Simulation summary

At the r2SCAN level, Mg on Si's site next to Mg on Si's site in 4H-SiC (P63mc) (on the hexagonal site of Si and the quasi-cubic site of Si, net spin 2 μB at charge 0 and 3 μB at charge -1, in a metastable form at charge -1) (remark: the spin is unsure; may be a broken-symmetry spin state) shows a mass-weighted lattice relaxation ΔQ between the 0 and -1 charge states of 0.88 amu^½ Å and a largest atom displacement on changing charge state, 0/-1 of 0.08 Å.
At the r2SCAN level, interstitial H at the coincidence interface of C54 TiSi2(001) with N-terminated wurtzite AlN(000-1) (lowest-energy configuration, one solute atom per 0.79 nm² of interface, 4:9 surface-cell coincidence, in-plane rotation of 0.1°, in-plane strains of 2.5% and 1.9% in AlN, a the shortest and c the longest lattice vector) (remark: an idealized interface, with no sites tried inside the AlN) shows a shortest H-Ti distance from the solute of 1.90 Å, a shortest H-Si distance from the solute of 2.04 Å, an atoms-in-molecules (AIM) charge of the H solute atom of -0.62 e and a Voronoi volume of the H solute of 10.2 Å^3.
At the RPBE at r2SCAN's lattice level, Hf on Al's site next to interstitial H in theta-Al2O3 (C2/m) (charge 0, Cs symmetry) shows an average H–Al bond length (2 bonds of the defect H, 100-site supercell, single k-point) of 1.772 Å.
At the HSE06 level, a defect pair of a Li-for-Ga substitution and a Hf-for-Ga substitution in monoclinic gallium oxide (charge +1, spin 1, on the Ga site with 4 O at a mean 1.84 Å and the Ga site with 6 O at a mean 2.00 Å, about C1 symmetry, nucleus: O with 3 Ga at 1.86 to 2.00 Å, 4.95 Å from the atom with the most spin) shows a ¹⁷O hyperfine coupling (Axx + Ayy + Azz)/3 of -15.0 MHz, a uniaxial hyperfine constant b of the oxygen-17 nucleus (A∥ = a + 2b) of -10.5 MHz, a nuclear quadrupole coupling constant of ¹⁷O of 3.87 MHz, an EFG asymmetry parameter η of 0.11, a site spin magnetisation (Voronoi-cell integration) of 0.118 electrons and an integrated s spin density inside the atomic PAW sphere of 0.004 electrons.
At the rev-vdW-DF2//r2SCAN+rVV10 level, β-Si3N4(0001) with 6.0 OH and 6.0 NH per nm², after adsorbing 4.0 HCl per nm² (1.50 nm² cell) (remark: a rebuilt layer, which a real surface needn't reach; the starting surface has a lower form) shows a shift of the vacuum level from the unmodified surface, relative to the potential deep in the slab of 0.13 eV.
According to r2SCAN ΔSCF on r2SCAN+rVV10 geometries, a C atom (in C6H5CoO; bonded to O and Co) of the adsorbed product of the step CoCp(CO)2 → Co(C5H5)(CO)* + CO* on Al(111) (clean surface) (0.91 nm⁻² coverage) (remark: its lab check passed, but had no case like this; the product may have lower forms) has a C 1s core-level binding energy relative to EF (calibrated against one experimental peak) of 286.38 eV.
According to r2SCAN on r2SCAN+rVV10 geometries, 2H-phase MoSe2 (P63/mmc) with 1% P-for-Se substitution (dopant concentration 3.2×10²⁰ cm⁻³) (bulk layered host at its undoped r2SCAN+rVV10 lattice constants, regularly spaced neutral dopants, without spin-orbit effects) (remark: not checked against measurements) has an undoped-host energy of the conduction valley 0.25 of the way from K toward H, measured from the CBM of 0.179 eV, a shift on doping of the conduction valley located 0.25 of the way from K to H relative to the conduction band minimum of -0.011 eV, an Ev − Ev,K (undoped host) of 0.323 eV and a change in the K-point valence valley depth below the VBM due to doping of 0.027 eV.
According to PBEsol, the band of the antisymmetric Mo-Cl stretch of Cl bonded to Mo (one mode per cell) at the reacting site before the step O-H* + (O)2MoCl3* → (O)3MoCl2* + HCl (earlier: MoCl5 binds at O-H and loses Cl as HCl, then the grafted group loses Cl as HCl to another O-H) on OH-terminated amorphous SiO2 (4.1 OH nm⁻²) (1.5 nm² supercell) (remark: not checked against measurements; one small patch, and a learned potential made the glass; less sure, as it couples to atoms that were held) has an out-of-plane IR intensity per cell of 0.1 km/mol.
According to HISS, a regular Si-O bond near the interface of SiO2 on GaN(1-100) (1.3 Å into the amorphous SiO2 from interface 1, total charge 0, reaction: Si-O + H2O → Si-OH + H-O) (remark: one path at one site in one model; the bonds that change differ from those named; may include a change elsewhere in the stack; not checked against measurements) has a relative energy of the initial state (zero: separated neutral site and H2O gas molecule) of -0.01 eV, an energy of the transition state with respect to the neutral site plus free H2O of 2.25 eV and an energy of the final state with respect to the neutral site plus free H2O of -0.61 eV.
At the one-shot HSE06 on r2SCAN+rVV10 orbitals and geometries level, a free-standing (101) slab of tetragonal (P42/nmc) HfO2 with 6 cation layers (indexed on a 3.6 × 3.6 × 5.2 Å cell, with 2 H2O taken up on each face, doped with 2 Gd for Hf and 1 O vacancy per 45 Å² cell, dopants in the outermost cation layer at the face with the lower vacuum level before doping) (remark: the same calculation in r2SCAN+rVV10 missed its lab check; includes the doped film's leaving its phase; the doped film is only metastable with the dopants in the middle) shows an energy change on dopant segregation from the film center (negative if energetically preferred) of -0.395 eV per Gd.
At the ωB97M-V/SMD//B3LYP-D4 level, the aqueous cleavage of the Si-O bond of Si(OH)-O at a corner of the cube Si8O12, whose other corners bear H (a cluster model of SiO2) by HF2⁻ (1 M etchant, 3 more waters treated explicitly, associative channel) (remark: this method missed its lab check; the change with temperature is unreliable) shows a Δ‡G at 80 °C (greatest increase from the reactants or any preceding local minimum) of 63.2 kJ/mol and a log10 k (Eyring, per bond, k in s⁻¹, 80 °C, 1 M etchant) of 3.5.
At the r2SCAN level, oxygen interstitial near the heterointerface of an amorphous ZrO2 film on amorphous Al2O3 (4.3 Å from interface 1 on the a-ZrO2 side, q = +2: 1 O + 2 Zr neighbours, q = -2: 3 Zr neighbours) (remark: one site in one model; a metastable level in HSE06; the same calculation in HSE06 missed its lab check) shows a trap energy ET − EV for the 0/-1 transition, with respect to the a-ZrO2 valence band of 1.59 eV.
At the r2SCAN+rVV10 level, the reaction CCTBA → CO* + C11H10Co2O5* (dissociative adsorption) on unpassivated Ir(111) surface (surface cell area 1.02 nm²) shows a ΔE_ZPE of adsorption, prior to reaction of 0.00 eV and a zero-point energy correction to the reaction energy from the separated reactants to the product of -0.08 eV.
According to rev-vdW-DF2, an ordered monolayer of the thiol C11H24S (R-SH → RS* + H*, R = undecyl, H* on a surface anion) on bare AlN(10-10) (2.59 molecules per nm², 2 per cell) (remark: this kind of calculation missed its lab check; such tilts were far too large) has a mean tilt angle θ of the tails relative to the surface normal of 64 deg.
According to ωB97M-V//ωB97X-D3(BJ), gaseous Mo(vtms)(CO)3 (name: tricarbonyl(vinyltrimethylsilane)molybdenum) (remark: not checked against measurements) has an adiabatic ionization potential of 6.86 eV.
At the RPBE on r2SCAN geometries level, Cd on Si's site in WSi2 (I4/mmm) (rich limits set by the pure elements or spontaneous vacancies, ignoring other compounds) (remark: not checked against measurements; may not be converged with the cell's size) shows a solution energy of Cd under W-rich conditions, relative to bulk Cd of 2.21 eV and a solution energy of Cd under Si-rich conditions, relative to bulk Cd of 2.67 eV.